DFT results

TaPtAl in F4̄3m, No. 216, (110) facet, d_slab = 6.4 Å; DFT-r2SCAN (remark: doubtful); WF 4.45 eV
MgB in R3̄m, No. 166, (112̄0) facet, d_slab = 6.2 Å; HISS; WF 4.14 eV
Zr₃TaTe₈ in R3̄m, No. 166, two-dimensional structure, N = 2 layers; DFT (LDA); WF 4.97 eV
CaMgSc₂Zn₄ in R3̄m, No. 166, (101̄0) facet, d_slab = 6.8 Å; r2SCAN+rVV10; WF 3.45 eV
Ag₃Al₅ in Cm, No. 8, (010) facet, d_slab = 7.3 Å; DFT-HSE06; WF 4.11 eV
ZrTa2 in P63/mmc, (10-10) surface, 4.8 Å film; HISS; WF 3.95 eV
Y₄C₂Te in R3̄m, No. 166, (112̄0) facet, d_slab = 3.7 Å; DFT-PBEsol; WF 2.39 eV
CaNi₄Sb₂ in P4₂/mnm, No. 136, (100) facet, d_slab = 3.8 Å; DFT-HSE06; WF 4.60 eV
PtAg₂ in P2/m, No. 10, (100) facet, d_slab = 20.8 Å; DFT-HSE06; WF 4.69 eV
Cr3Si4 in I4/mmm, (110) surface, 10.7 Å film; mBEEF; WF 4.46 eV
RuCo₂CuAl₄ in I4/mmm, No. 139, (100) facet, d_slab = 3.9 Å; PBEsol+SOC; WF 4.81 eV
SrMgZn₂Ge₂, (112̄0) surface slab, thickness ≈ 9 Å, indices referred to the ordered cell, Ag substituted for the outermost Zn; DFT (LDA); WF 3.88 eV
WPt₃Cu₂ in P4/mmm, No. 123, (110) facet, d_slab = 5.9 Å; DFT-PBEsol; WF 5.20 eV
CoPt₅, (110) surface slab, approx. thickness: 8 Å, orientation: {100} (parent cubic basis), substitution: Ir for outermost Co; DFT-HSE06 (remark: doubtful); WF 5.56 eV
CaCu4Zn2 in I4/mmm, (101) surface, 3.9 Å film; DFT-HSE06 (remark: doubtful); WF 4.15 eV
Zr₃N₂ in R3m, No. 160, (112̄0) facet, d_slab = 9.6 Å; r2SCAN+SOC; WF 3.24 eV
HfZr₄CN₄ in Imm2, No. 44, (010) facet, d_slab = 9.1 Å; DFT-r2SCAN; WF 2.18 eV
AgInSn2 in P4/mmm, (110) surface, 11.7 Å film; MS-B86bl; WF 3.99 eV
Ni₃GaTe₂ in P6₃/mmc, No. 194, two-dimensional structure, N = 2 layers; rVV10; WF 4.44 eV
CoNi₂ in I4₁/amd, No. 141, (001) facet, d_slab = 20.7 Å; BEEF-vdW; WF 4.84 eV
MgPd₆Ag₅ in Cmmm, No. 65, (010) facet, d_slab = 6.0 Å; DFT-r2SCAN; WF 4.77 eV
Sr₂IrGe in Amm2, No. 38, (010) facet, d_slab = 11.8 Å; DFT-r2SCAN; WF 3.08 eV
ZrTaSi, (001) surface slab, thickness ≈ 7 Å, indices referred to the ordered cell, Nb substituted for the outermost Zr; DFT-HSE06 (remark: doubtful); WF 3.79 eV
Nb₆Ru₇ in R3̄m, No. 166, (101̄1) facet, d_slab = 4.4 Å; DFT-r2SCAN; WF 4.03 eV